We ran r2SCAN+rVV10 with HSE06 band edges on antisite Sb on the Al sublattice (SbAl) in monoclinic InAl2Sb3 (Cc, No. 9) (Wyckoff site 4a, x = 0.0, y = 0.42, z = 1.0) and found that its unpaired electron number in the q = +2 state is 0.00, its unpaired electron number in the q = +1 state is 1, its unpaired electron number in the q = 0 state is 0.00, its unpaired electron number in the q = -1 state is 1 and its unpaired electron number in the q = -2 state is 0.00.

We ran r2SCAN with HSE06 band edges on a missing Cu atom (VCu) in monoclinic LiCuCO3 (P21/c, No. 14) (remark: further charges may be stable) and found that its unpaired electron number in the q = 0 state is 1 and its unpaired electron number in the q = -1 state is 0.00.

We ran r2SCAN+rVV10 with HSE06 band edges on antisite Ga on the Sb sublattice (GaSb) in wurtzite GaSb (remark: further charges may be stable) and found that its unpaired electron number in the q = -1 state is 1 and its unpaired electron number in the q = -2 state is 0.00.

We ran r2SCAN with HSE06 band edges on a missing Hf atom (VHf) in monoclinic ordered Hf0.5Zr0.5O2 (P21, No. 4) (remark: further charges may be stable) and found that its unpaired electron number in the q = -4 state is 0.00.